DFT results

compound	symmetry	case	functional	remark	result
ordered W0.5Mo0.5Se2	-	Sb substitutional on Se (next to 2 Mo and 1 W) in a sheet, 1/24 substitution	GGA-PBE	-	work function 5.10 eV
monoclinic SnGe2O6	C2/c, #15	-	r²SCAN	-	lattice constant a 9.998 Å; lattice constant b 9.057 Å; lattice constant c 5.606 Å
cubic Pb3SnTe4	Pm-3m, #221	neutral Pb on the Sn site, 32-atom cell, μi = μi(pure element)	GGA-PBE	doubtful: it includes the strain energy of another functional's geometry	formation energy -0.20 eV
ScGaAl2O6	R3	-	SevenNet-0 (machine-learned potential)	-	elastic constant C44 71.46 GPa; Poisson's ratio (Hill average) 0.273; longitudinal speed of sound in a polycrystal 8.094 km/s; transverse speed of sound in a polycrystal 4.523 km/s; elastic Debye temperature 694.3 K
monoclinic silica	C2, #5	neutral Cu interstitial, 36-atom simulation cell	RPBE	-	net spin moment of the cell 1 μB; largest spin moment on one atom 0.611 μB
LaTiSi2	Pmn21	-	GGA-PBEsol	-	lattice constant a 3.725 Å; lattice constant b 7.710 Å; lattice constant c 5.343 Å; density 5.258 g/cm³; mean distance to the nearest neighbour 2.612 Å; shortest distance between two atoms 2.448 Å
trigonal ordered Ge0.75Si0.25	P3m1, #156	(11-20) surface, 5.9 Å film with H-terminated surfaces	GGA-PBEsol	-	distance between the film's outermost nuclei other than H 3.942 Å; shortest distance between two atoms other than H 2.390 Å
SrPbZrTiO6	I-4	-	r²SCAN	-	calculated smallest direct gap 3.022 eV